formula & case & theory & remark & vertical level above valence band of monoclinic HfO2 (charge -2 to -1) [eV] & relaxation energy after the vertical transition (charge -2 to -1) [eV] & mass-weighted displacement ΔQ between the charge states (-1/-2) [amu^½ Å] \\
\hline
Hf on Si's site near the interface of monoclinic HfO2(001) on amorphous SiO2 & 0.9 Å from interface 2 in a-SiO$_2$, coordinated by 4 O & HSE & one site in one model; one charge is only metastable; this method missed its lab check & 5.27 & 0.99 & 3.6 \\